Calculated properties

We ran DFT-r2SCAN on Cu2Sc (I4/mmm, no. 139) and found that its mass density is 6.42 g/cm³, its crystal binding energy relative to isolated atoms is 4.18 eV atom⁻¹ and its density of states at the Fermi level is 0.36 per eV per atom.
We ran r2SCAN+rVV10 on Pd2SeS4 (Cmcm) and found that its mass density is 5.09 g/cm³, its formation energy ΔEcp relative to the most competing phases is 66 meV/atom and its crystal binding energy relative to isolated atoms is 3.64 eV atom⁻¹.